Simulation summary

1. STeY2 (R-3m): r2SCAN+rVV10 density of states at the Fermi level with spin-orbit coupling 0.27 per eV per atom
2. La8Ir3 (R-3): r2SCAN density of states at the Fermi level with spin-orbit coupling 1.02 per eV per atom, cohesive energy with SOC 5.04 eV per atom
3. Na4LiPa3S8 (R-3m): r2SCAN density of states at the Fermi level with spin-orbit coupling 0.43 per eV per atom
4. FeNi3Pt2 (Fmmm): r2SCAN density of states at the Fermi level with spin-orbit coupling 1.00 per eV per atom, cohesive energy with SOC 4.85 eV per atom
5. Al7Au3Gd (R-3c): r2SCAN density of states at the Fermi level with spin-orbit coupling 0.18 per eV per atom
6. AuGaTiZn (Pmmm): r2SCAN density of states at the Fermi level with spin-orbit coupling 0.50 per eV per atom
7. AuGa2Sc4Zn (R-3m): r2SCAN density of states at the Fermi level with spin-orbit coupling 0.58 per eV per atom
8. Cu3F12K2Tl (C2/m): r2SCAN density of states at the Fermi level with spin-orbit coupling 0.07 per eV per atom
9. Ge3Pt2 (Pnma): r2SCAN density of states at the Fermi level with spin-orbit coupling 0.22 per eV per atom
10. Co3Fe2Pt (P-1): r2SCAN density of states at the Fermi level with spin-orbit coupling 0.63 per eV per atom, cohesive energy with SOC 4.79 eV per atom
11. P2Pd8Sb (C2/m): r2SCAN density of states at the Fermi level with spin-orbit coupling 0.32 per eV per atom
12. Pd8AuTe2 (C2/m): r2SCAN density of states at the Fermi level with spin-orbit coupling 0.48 per eV per atom